Calculated properties

According to r²SCAN, BaSr3In2 (Pmc2_1, orthorhombic) has an elastic modulus c44 of 6.6 GPa, an elastic modulus c55 of 11.9 GPa and an elastic modulus c66 of 16.3 GPa.
At the r²SCAN level, MnPd3Pt4 (C2/m) shows an elastic modulus c46 of -21.1 GPa.
At the r²SCAN level, Ba2AlGe (P2_1/m, monoclinic) shows an elastic modulus c44 of 27.2 GPa, an elastic modulus c55 of 15.4 GPa, an elastic modulus c66 of 14.1 GPa, an elastic modulus c15 of 4.1 GPa, an elastic modulus c25 of 1.0 GPa and an elastic modulus c35 of 1.4 GPa.
According to r²SCAN+U, Sr2V3O8 (C2/m) has an elastic modulus c46 of 7.5 GPa.
At the r²SCAN level, Mg4AgGa3 (Pmma, orthorhombic) (remark: elastically unstable) shows an elastic modulus c44 of 27.4 GPa, an elastic modulus c55 of -2.2 GPa and an elastic modulus c66 of 30.4 GPa.
At the r²SCAN level, ZrNiSb (Pnma, orthorhombic) shows an elastic modulus c44 of 71.0 GPa, an elastic modulus c55 of 62.9 GPa and an elastic modulus c66 of 69.7 GPa.
According to r²SCAN+rVV10, Ba6Pd2Ge (Fmmm) has an elastic modulus c11 of 35.7 GPa, an elastic modulus c12 of 7.6 GPa, an elastic modulus c13 of 16.5 GPa, an elastic modulus c22 of 26.9 GPa, an elastic modulus c23 of 7.8 GPa and an elastic modulus c33 of 36.3 GPa.
According to r²SCAN+rVV10, C9H10ClNO (P-1, triclinic) has an elastic modulus c24 of 1.4 GPa, an elastic modulus c25 of -1.2 GPa, an elastic modulus c26 of -3.0 GPa, an elastic modulus c34 of -4.9 GPa, an elastic modulus c35 of -1.1 GPa and an elastic modulus c36 of 3.4 GPa.